First-principles data

| crystal | symmetry | functional | remark | direction-averaged hole mass m$_{h}$ (harmonic mean) [m0] |
|---|---|---|---|---|
| h-BN | P63/mmc | rev-vdW-DF2 | doubtful | 0.963 |